Relaxed structures from a DFT study of the gas-phase protolysis ReF6 + N2H4 → Re(NH2NH)F5 + HF

They can include metastable forms and fragments. Learned potentials proposed many of the starting structures.

A free molecule (5 F, 3 H, 2 N and 1 Re atoms, doublet), relaxed in ωB97X-D3(BJ):
11
pbc="F F F"
Re 0.731 -0.253 0.778
F 0.013 -1.781 1.558
F 1.288 1.284 -0.16
F 1.712 -1.284 -0.424
F -0.149 0.851 1.989
F 2.229 -0.255 1.923
N -0.857 -0.243 -0.45
H -1.555 -0.983 -0.434
N -1.161 0.721 -1.301
H -0.43 1.41 -1.439
H -1.821 0.533 -2.041

The products' complex (6 F, 4 H, 2 N and 1 Re atoms, doublet), relaxed in ωB97X-D3(BJ):
13
pbc="F F F"
Re 0.46 -0.108 1.225
F 0.103 -1.915 1.437
F -0.709 0.399 2.561
F 1.748 -0.568 -0.11
F 1.863 -0.139 2.482
F 0.59 -0.945 -2.396
F 0.764 1.684 0.759
N -1.32 0.946 -0.923
H -1.61 0.768 -1.876
H -0.803 1.797 -0.731
N -0.941 -0.093 -0.205
H -1.334 -0.962 -0.559
H 1.189 -0.863 -1.665

The reactants' complex (6 F, 4 H, 2 N and 1 Re atoms, doublet), relaxed in ωB97X-D3(BJ):
13
pbc="F F F"
Re -0.703 -0.171 0.917
F -1.15 1.277 -0.199
F -1.173 -0.426 2.69
F -2.549 -0.339 0.91
F -0.903 -1.38 -0.51
F 0.607 -1.43 1.392
F 0.366 1.161 1.698
N 0.823 0.284 -1.865
H 0.16 1.048 -1.98
H 0.329 -0.558 -2.152
N 1.03 0.156 -0.463
H 1.667 -0.624 -0.305
H 1.495 1 -0.132
